YNb3C3 [P4/mmm, no. 123] / r²SCAN / crystallographic density D_x: 6.93 g/cm^3 / formation energy ΔE_cp relative to the most competing phases: 146 meV atom⁻¹ / cohesive energy of the solid: 7.10 eV atom⁻¹ / total DOS at the Fermi energy: 0.41 per eV per atom
ScIrH3 [P-3m1, no. 164] / r²SCAN / crystallographic density D_x: 8.03 g/cm^3 / formation energy ΔE_cp relative to the most competing phases: 152 meV atom⁻¹ / cohesive energy of the solid: 4.13 eV atom⁻¹
ZrGe2N4 [Pnma, no. 62] / r²SCAN / crystallographic density D_x: 5.23 g/cm^3 / formation energy ΔE_cp relative to the most competing phases: 30 meV atom⁻¹ / cohesive energy of the solid: 5.34 eV atom⁻¹
Lu2In3P5 [P3m1, no. 156] / r2SCAN+rVV10 / crystallographic density D_x: 5.99 g/cm^3 / formation energy ΔE_cp relative to the most competing phases: 44 meV atom⁻¹ / cohesive energy of the solid: 4.38 eV atom⁻¹ / total DOS at the Fermi energy: 0.05 per eV per atom
BiSbF [P2_1/c, no. 14] / r2SCAN+rVV10 / crystallographic density D_x: 7.74 g/cm^3 / formation energy ΔE_cp relative to the most competing phases: 79 meV atom⁻¹ / cohesive energy of the solid: 3.19 eV atom⁻¹ / total DOS at the Fermi energy: 0.06 per eV per atom
copper zirconate [P-1, no. 2] / r²SCAN / crystallographic density D_x: 6.00 g/cm^3 / formation energy ΔE_cp relative to the most competing phases: 37 meV atom⁻¹ / cohesive energy of the solid: 6.14 eV atom⁻¹
ScZrTa3WC4 [R3m, no. 160] / r²SCAN / crystallographic density D_x: 11.51 g/cm^3 / formation energy ΔE_cp relative to the most competing phases: 47 meV atom⁻¹ / cohesive energy of the solid: 7.90 eV atom⁻¹ / total DOS at the Fermi energy: 0.32 per eV per atom
Sn2Ge2Sb5 [R3m, no. 160] / r2SCAN+rVV10 / crystallographic density D_x: 6.12 g/cm^3 / formation energy ΔE_cp relative to the most competing phases: 33 meV atom⁻¹ / cohesive energy of the solid: 3.20 eV atom⁻¹ / total DOS at the Fermi energy: 0.06 per eV per atom
dimolybdenum pentoxide [Cmmm, no. 65] / r²SCAN / crystallographic density D_x: 4.94 g/cm^3 / cohesive energy of the solid: 5.71 eV atom⁻¹ / total DOS at the Fermi energy: 0.166 per eV per atom
BaRh2Ge2As4 [P21/c] / r²SCAN / crystallographic density D_x: 6.95 g/cm^3 / formation energy ΔE_cp relative to the most competing phases: 245 meV atom⁻¹ / cohesive energy of the solid: 3.99 eV atom⁻¹ / total DOS at the Fermi energy: 0.29 per eV per atom
CoPt2Te4 [C2/m], no spin / r2SCAN+rVV10 / crystallographic density D_x: 10.09 g/cm^3 / cohesive energy of the solid: 4.10 eV atom⁻¹ / total DOS at the Fermi energy: 0.445 per eV per atom
CrNb12O10 [P4/mmm, no. 123] / r²SCAN / crystallographic density D_x: 7.40 g/cm^3 / cohesive energy of the solid: 6.63 eV atom⁻¹ / total DOS at the Fermi energy: 0.332 per eV per atom
La2MgIn [Pm-3m] / r²SCAN / crystallographic density D_x: 5.52 g/cm^3 / formation energy ΔE_cp relative to the most competing phases: 34 meV atom⁻¹ / cohesive energy of the solid: 3.38 eV atom⁻¹ / total DOS at the Fermi energy: 1.15 per eV per atom
cobaltous oxide [C2/m, no. 12] / r2SCAN+U / crystallographic density D_x: 6.42 g/cm^3 / formation energy ΔE_cp relative to the most competing phases: 40 meV atom⁻¹; vs experiment: CoO (Fm-3m): density 6.47 g/cm³ (slightly cobalt-deficient Co1-xO)
Ag2ZnSnS3 [Ama2] / r2SCAN+rVV10 / crystallographic density D_x: 5.60 g/cm^3 / formation energy ΔE_cp relative to the most competing phases: 47 meV atom⁻¹ / cohesive energy of the solid: 3.41 eV atom⁻¹
MnCo2B [Amm2, no. 38] / r²SCAN / crystallographic density D_x: 7.53 g/cm^3 / formation energy ΔE_cp relative to the most competing phases: 188 meV atom⁻¹ / cohesive energy of the solid: 4.81 eV atom⁻¹ / total DOS at the Fermi energy: 0.33 per eV per atom
Al2CrS4 [Fd-3m, no. 227] / r²SCAN / crystallographic density D_x: 3.03 g/cm^3 / formation energy ΔE_cp relative to the most competing phases: 76 meV atom⁻¹ / cohesive energy of the solid: 4.29 eV atom⁻¹ / total DOS at the Fermi energy: 0.44 per eV per atom; vs experiment: density 3.18 g/cm³ (spinel, X-ray density)
SrFe2SiO5 [P-1] / r2SCAN+U / crystallographic density D_x: 4.45 g/cm^3 / formation energy ΔE_cp relative to the most competing phases: 85 meV atom⁻¹
B2TeS2 [P1, no. 1] / r2SCAN+rVV10 / crystallographic density D_x: 3.75 g/cm^3 / formation energy ΔE_cp relative to the most competing phases: 21 meV atom⁻¹ / cohesive energy of the solid: 4.62 eV atom⁻¹
GaCrMoTe4 [Cm, no. 8] / r2SCAN+rVV10 / crystallographic density D_x: 6.65 g/cm^3 / formation energy ΔE_cp relative to the most competing phases: 73 meV atom⁻¹ / cohesive energy of the solid: 3.57 eV atom⁻¹ / total DOS at the Fermi energy: 0.26 per eV per atom
Li2Cu2O3 [C2] / r²SCAN / crystallographic density D_x: 4.90 g/cm^3 / formation energy ΔE_cp relative to the most competing phases: 90 meV atom⁻¹ / cohesive energy of the solid: 4.02 eV atom⁻¹
Co2Ga3 [P-3m1, no. 164] / r²SCAN / crystallographic density D_x: 8.06 g/cm^3 / formation energy ΔE_cp relative to the most competing phases: 33 meV atom⁻¹ / cohesive energy of the solid: 3.76 eV atom⁻¹ / total DOS at the Fermi energy: 0.62 per eV per atom
TaFe2As3 [P6_3/mmc, no. 194] / r2SCAN+rVV10 / crystallographic density D_x: 9.05 g/cm^3 / formation energy ΔE_cp relative to the most competing phases: 100 meV atom⁻¹ / cohesive energy of the solid: 4.79 eV atom⁻¹ / total DOS at the Fermi energy: 0.45 per eV per atom
CaBi [P6_3/mmc, no. 194], no spin / r²SCAN / crystallographic density D_x: 6.03 g/cm^3 / cohesive energy of the solid: 3.12 eV atom⁻¹ / total DOS at the Fermi energy: 0.042 per eV per atom
Mn2ZrGa [Fm-3m, no. 225] / r²SCAN / crystallographic density D_x: 7.06 g/cm^3 / formation energy ΔE_cp relative to the most competing phases: 177 meV atom⁻¹ / cohesive energy of the solid: 3.93 eV atom⁻¹ / total DOS at the Fermi energy: 0.67 per eV per atom
ZnHfN [I4/mmm, no. 139] / r²SCAN / crystallographic density D_x: 9.69 g/cm^3 / formation energy ΔE_cp relative to the most competing phases: 309 meV atom⁻¹ / cohesive energy of the solid: 5.18 eV atom⁻¹ / total DOS at the Fermi energy: 0.22 per eV per atom
cubic GeV4S8 / r²SCAN / crystallographic density D_x: 3.77 g/cm^3 / formation energy ΔE_cp relative to the most competing phases: 4 meV atom⁻¹ / cohesive energy of the solid: 4.59 eV atom⁻¹; vs experiment: density 3.932 g/cm³ (cubic, calculated from X-ray cell)
Ba3Sm4O9 [R3, no. 146] / r2SCANh / crystallographic density D_x: 6.62 g/cm^3 / formation energy ΔE_cp relative to the most competing phases: 42 meV atom⁻¹
CuAl2S4 [Fd-3m, no. 227] / r²SCAN / crystallographic density D_x: 3.36 g/cm^3 / formation energy ΔE_cp relative to the most competing phases: 47 meV atom⁻¹ / cohesive energy of the solid: 4.23 eV atom⁻¹ / total DOS at the Fermi energy: 0.53 per eV per atom
Y2Mn2O5 [Cmcm, no. 63] / r2SCAN+U / crystallographic density D_x: 5.37 g/cm^3 / formation energy ΔE_cp relative to the most competing phases: 90 meV atom⁻¹
Sr2Ag2O3 [Pmmn, no. 59] / r²SCAN / crystallographic density D_x: 6.48 g/cm^3 / formation energy ΔE_cp relative to the most competing phases: 37 meV atom⁻¹ / cohesive energy of the solid: 4.32 eV atom⁻¹ / total DOS at the Fermi energy: 0.14 per eV per atom
Ir3Pt2P2 [Pmmm] / r2SCAN+rVV10 / crystallographic density D_x: 16.84 g/cm^3 / formation energy ΔE_cp relative to the most competing phases: 8 meV atom⁻¹ / cohesive energy of the solid: 6.42 eV atom⁻¹ / total DOS at the Fermi energy: 0.34 per eV per atom